Q: What does HSE12 give for the Si_Sn defect in cubic antiperovskite Ca3SnO (1-in-8 replacement)?
A: The calculated largest energy gap near the Fermi level is 0.592 eV and the calculated energy of the lowest unoccupied state relative to the highest occupied state is 0.592 eV.

Task: estimate the SevenNet-0 (machine-learned potential) result for IrRh2Pt (R-3m).
Answer: E_form -0.02 eV atom⁻¹